Computed values

When the (11-22) facet of zirconium(IV) selenide (ZrSe2) in P63/mmc, No. 194 is calculated with r2SCAN, the γ_surf is 0.58 J/m². We ran r²SCAN+U+rVV10 on CuO4Tc(111) in Fd-3m, No. 227 and found that its γ_surf is 0.28 J/m². We ran r2SCAN on Re3V2W3Zr4(11-26) in R-3m, No. 166 and found that its γ_surf is 3.03 J/m². We ran r²SCAN+rVV10 on F30Na6SrTh6(0001) in R-3, No. 148 and found that its γ_surf is 0.72 J/m². We ran r2SCAN on N2RhSe2Zr2(10-11) in R-3m, No. 166 and found that its γ_surf is 0.77 J/m². When FeTcTi2(111) in P4/mmm, No. 123 is calculated with r2SCAN, the γ_surf is 2.49 J/m². When NdO10Pa4(01-15) in R-3m, No. 166 is calculated with r2SCAN, the γ_surf is 0.86 J/m². We ran r2SCAN on the (21-30) surface of Sc2GeN in P63/mmc and found that its γ_surf is 1.52 J/m². We ran r²SCAN+rVV10 on the (101) facet of lithium metagallate (LiGaO2) in I41/amd, No. 141 and found that its γ_surf is 1.13 J/m². When Ge4Mo7Si12Ta(111) in P4/mmm, No. 123 is calculated with r2SCAN, the γ_surf is 2.17 J/m². When the (001) surface of SrCa2Ni3Ir3 in C2 is calculated with r2SCAN, the γ_surf is 0.88 J/m². When OsSc2(110) in I4/mcm, No. 140 is calculated with r2SCAN, the γ_surf is 1.50 J/m². We ran r2SCAN on Al20As19Ga3S20Zn18(001) in Cm, No. 8 (remark: may be polar) and found that its γ_surf is 0.80 J/m². We ran r2SCAN on the (210) surface of LuScAl2O6 in Pmc21 and found that its γ_surf is 1.88 J/m². When the (110) surface of Al4SnSb2Te in P-42m is calculated with r2SCAN, the γ_surf is 0.60 J/m². When CaC2-type barium dioxide(001) is calculated with r²SCAN+rVV10, the γ_surf is 0.49 J/m². We ran r2SCAN on the (210) facet of barium aluminum tantalate (Ba2AlTaO6) in Fm-3m, No. 225 and found that its γ_surf is 1.29 J/m². We ran r2SCAN on Al3Mn4Ni5(01-14) in P3m1, No. 156 and found that its γ_surf is 1.80 J/m². When PbRu4SnZr2(111) in P4/mmm, No. 123 is calculated with r2SCAN, the γ_surf is 2.21 J/m². We ran r2SCAN on AlBeFe4Ti2(111) in P4/mmm, No. 123 and found that its γ_surf is 2.03 J/m². We ran r2SCAN on C8Nb2O2W7(0001) in R3m, No. 160 and found that its γ_surf is 2.88 J/m². We ran r²SCAN+rVV10 on ordered In0.75Ga0.25N(11-1) in Cm, No. 8 and found that its γ_surf is 1.64 J/m². When Co9Ga8Sn2(001) in P4/mmm, No. 123 is calculated with r2SCAN, the γ_surf is 0.48 J/m². We ran r2SCAN on the (10-11) surface of HfAl8C7 in R-3m and found that its γ_surf is 1.96 J/m². When the (112) surface of CoNiSi4 in P4/mmm (no spin) is calculated with r2SCAN, the γ_surf is 1.75 J/m². When AlMn2O8Sc3(001) in P21/m, No. 11 is calculated with r²SCAN+U, the γ_surf is 0.63 J/m². We ran r2SCAN on the (001) surface of CaZnF4 in I41/a and found that its γ_surf is 0.60 J/m². We ran r2SCAN on ordered Sc0.125Ga0.875N(010) in Cm, No. 8 and found that its γ_surf is 2.23 J/m². When the (100) surface of UO2(SeO3) in P21/m is calculated with r²SCAN+rVV10, the γ_surf is 0.23 J/m². When the (001) surface of Na5Mg10In4GaTe20 in P21 is calculated with r²SCAN+rVV10, the γ_surf is 0.37 J/m². We ran r2SCAN on Ni2Tb2Zn(011) in Immm, No. 71 (ISPIN = 1) and found that its γ_surf is 1.29 J/m². We ran r²SCAN+rVV10 on BaBiSn2(110) in P4/mmm, No. 123 (remark: perhaps lowered by a distortion) and found that its γ_surf is 0.45 J/m².